{"compound": "isolated neutral Ca–Nb atom pair", "system": "lowest state identified, spin-unrestricted SCF", "method": "scalar-relativistic r²SCAN", "number of excess majority-spin electrons at a distance of 0.25 Å": 3, "number of excess majority-spin electrons at a distance of 0.3 Å": 5, "number of excess majority-spin electrons at a distance of 0.35 Å": 3, "number of excess majority-spin electrons at a distance of 0.4 Å": 3, "number of excess majority-spin electrons at a distance of 0.45 Å": 3, "number of excess majority-spin electrons at a distance of 0.5 Å": 1}
{"compound": "beta-Si3N4", "space_group": "P6_3/m, No. 176", "system": "magnesium–silicon defect pair (Mg_Si–Si_N), charge 0, Cs symmetry, atom: the defect's Si, with 3 N as neighbours", "method": "DFT-r2SCAN", "Einstein wavenumber ν̃_E in the stiffest direction with the remaining atoms held fixed [cm⁻¹]": 426, "Einstein wavenumber along the intermediate principal axis (all other atoms fixed) [cm⁻¹]": 385, "lowest vibrational wavenumber from the single-atom partial Hessian (all other atoms frozen) [cm⁻¹]": 272}
{"compound": "GaAs", "space_group": "P6_3mc, No. 186", "system": "(0001) I1 intrinsic stacking fault, periodic images 49 Å apart", "method": "DFT-r2SCAN", "remark": "not checked against measurements; a shift away from the gap comes only from the repetition", "calculated bandgap narrowing [eV]": 0.000, "valence band maximum relative to that of the perfect crystal [eV]": -0.005, "conduction band offset relative to the perfect crystal (positive upward) [eV]": -0.005}
{"compound": "amorphous In-Ga oxide (In:Ga = 3:1)", "system": "Ga atom (bonded to 5 O; 2.61 Å from the defect) at interstitial H (charge -1; as H on metal; nearest metals Ga at 1.7 Å, In at 1.7 Å, Ga at 2.6 Å, In at 2.9 Å and In at 3.4 Å)", "method": "HSE06 on r²SCAN geometries", "remark": "such values missed their lab check; a learned potential made the glass; usually not the lowest form at this charge; includes a lasting rearrangement of the glass", "C_Q (e²qQ/h) of ⁷¹Ga [MHz]": 12.7}
{"compound": "isolated neutral Na–Mn atom pair", "system": "lowest state found, referenced to the free atoms", "method": "scalar-relativistic MP2", "remark": "not checked against measurements", "energy relative to the separated atoms at R = 0.15 Å [eV]": 9540.1, "energy relative to the separated atoms at R = 0.2 Å [eV]": 5429.5, "energy relative to the separated atoms at R = 0.25 Å [eV]": 3404.9, "energy relative to the separated atoms at R = 0.3 Å [eV]": 2305.6, "energy relative to the separated atoms at R = 0.35 Å [eV]": 1597.0, "energy relative to the separated atoms at R = 0.4 Å [eV]": 1101.3}
{"compound": "cubic BN", "system": "chromium atom occupying a boron lattice site, charge state +1, 2 unpaired electrons, free-carrier scattering neglected, defect concentration 1 × 10²⁰ cm⁻³", "method": "PBEsol (partly with r²SCAN force constants) + T-matrix and Boltzmann transport", "remark": "the same calculation in r2SCAN missed its lab check on dopants that give free carriers; the defect's scattering is probably a little low; leaves out scattering by the defect's spin or reorientation; from a small supercell, whose images affect the defect strongly", "avg. phonon-defect scattering rate (ΔIFC only, f = 3 THz) [ns⁻¹]": 0.24, "avg. phonon-defect scattering rate (ΔIFC only, f = 4 THz) [ns⁻¹]": 0.82, "avg. phonon-defect scattering rate (ΔIFC only, f = 6 THz) [ns⁻¹]": 5.6, "avg. phonon-defect scattering rate (ΔIFC only, f = 8 THz) [ns⁻¹]": 31, "avg. phonon-defect scattering rate (ΔIFC only, f = 12 THz) [ns⁻¹]": 220, "avg. phonon-defect scattering rate (ΔIFC only, f = 16 THz) [ns⁻¹]": 110}
{"compound": "the reaction Ti(CH3CH(CH3)O)3(NH)* → Ti(CH3CH(CH3)O)2(NH)* + CH3CH(CH3)O* on N/Ti-terminated TiN(100)", "method": "r²SCAN+rVV10//rev-vdW-DF2", "remark": "the same calculation in rev-vdW-DF2 missed its lab check", "intrinsic activation energy of the surface step, from the adsorbed reactant [eV]": 1.42}
{"compound": "near-interface N dangling bond back-bonded to two Si for Si3N4 on Si(001)", "system": "at a depth of 4.2 Å in amorphous Si3N4 from interface 2", "method": "HISS", "remark": "one site in one model; one charge is only metastable; the same calculation in HSE06 missed its lab check", "trap energy E_T − E_V for the +1/0 transition, referenced to the Si valence band [eV]": -1.26}
{"compound": "bilayer ZrSe2 in antiparallel alignment as it slides from the AbC AcB to the AbC BaC configuration", "system": "under -4% biaxial strain, stacking listed bottom to top, anions in uppercase", "method": "rev-vdW-DF2", "remark": "not checked against measurements; rough, as the gap is nearly or fully closed; sensitive to the choice of valence shells", "interlayer binding energy [meV Å⁻²]": 21.17, "sliding barrier ΔE [meV per unit cell]": 12.15, "areal sliding energy barrier [meV Å⁻²]": 1.072, "maximum interlayer shear stress [MPa]": 257}
{"compound": "the reaction SiFI3* → SiFI2* + I* on Si-terminated NbSi2(10-12)", "method": "harmonic transition-state theory on r²SCAN+rVV10//rev-vdW-DF2", "remark": "the same calculation in rev-vdW-DF2 missed its lab check on barriers", "log10 k_f(200 °C) in s⁻¹": 9.9, "log10 k_f(300 °C) in s⁻¹": 10.4, "log10 k_f(400 °C) in s⁻¹": 10.8, "log₁₀(k_−1/s⁻¹), reverse step, per site with θ = 1 for each reacting adsorbate, T = 300 °C": -4.3, "log10 of the reactive sticking probability at 300 °C": -0.9}
{"compound": "a-HfO2 with an OH site density of 6.7 sites/nm²", "system": "reaction O-H* + HfCpCl3 → O-HfCl3* + CpH (HfCpCl3 = trichloro(cyclopentadienyl)hafnium) at a full inhibitor layer of bis(dimethylamino)dimethylsilane (bound by SiMe2(NMe2)2 + H* → SiC4H12N* + C2H7N; 1.7 per nm²), less one molecule per cell,, in-plane cell area 1.19 nm², pressure of the gas 10 Pa", "method": "transition-state theory on optB88-vdW//r²SCAN+rVV10", "remark": "not checked against measurements; a higher saddle may lie on the way; an unconfirmed saddle; includes a rearrangement of the surface; one patch of a glass that a learned potential made; other bonds change too; with estimated vibrations", "log10 of the back-reaction rate constant in s⁻¹ at 250 °C": 3.7}
{"compound": "HF-induced Ge–N bond rupture in the oxidized germanium nitride surface model Ge(OH)3-NH2 under aqueous conditions", "system": "explicit solvation by 3 further H2O, 1 mol dm⁻³ etchant, by an associative mechanism", "method": "ωB97M-V/C-PCM//B3LYP-D4", "remark": "this method missed its lab check; a structure keeps a stray imaginary mode", "G(TS2) − G(separated reactants) for the Ge–N bond-breaking step at 25 °C [kJ/mol]": -10.1}
{"compound": "gas-phase reaction Co(acac)(C2H4)2 → Co(C2H4)2 + acac", "system": "acac: acetylacetonato", "method": "a collision-limit estimate on PBE0-D3(BJ)", "remark": "not checked against measurements; a ground state's spin is unsure", "upper-limit estimate of log10(k_∞ / s⁻¹) at T = 200 °C": -17.4, "upper-limit estimate of log10(k_∞ / s⁻¹) at T = 300 °C": -11.0, "upper-limit estimate of log10(k_∞ / s⁻¹) at T = 400 °C": -6.4}
{"compound": "amorphous phase of In-Ga-Zn-O with 1:1:4 cation stoichiometry", "system": "Zn atom (bonded to 5 O; 3.81 Å from the defect) at interstitial H (charge +1; as a hydroxyl; nearest metals Zn at 2.5 Å, Zn at 2.5 Å, Zn at 2.6 Å, Zn at 2.7 Å and Ga at 3.2 Å)", "method": "DFT-r2SCAN", "remark": "not checked against measurements; a learned potential made the glass; without the cell's charged background, about 0.2 eV higher per unit of positive charge; with the core hole its sign may differ", "ΔE_B(Zn 1s, initial state) with respect to the pristine-film Zn average [eV]": -0.29, "initial-state chemical shift of the Zn 1s XPS binding energy from the same atom's defect-free value [eV]": -0.01}
{"compound": "β-Ga2O3", "space_group": "C2/m, No. 12", "system": "titanium atom occupying a gallium lattice site, Wyckoff letter i, multiplicity 4, bonded to 6 O, mean bond length 2.00 Å", "method": "DD-RSH-CAM", "shortest Ti–O bond length, q = +1 [angstrom]": 1.86, "displacement of Ti from the lattice site in charge state +1 [angstrom]": 0.05, "shortest Ti–O bond length, q = 0 [angstrom]": 1.96, "displacement of Ti from the lattice site in charge state 0 [angstrom]": 0.02}
{"compound": "dissociative electron attachment to gas-phase TaO(NH2)3 yielding Ta(NH2)3⁻ + O", "method": "r²SCAN-D4//ωB97X-D3(BJ)", "remark": "not checked against measurements", "thermodynamic threshold (T = 0 K) [eV]": 8.60}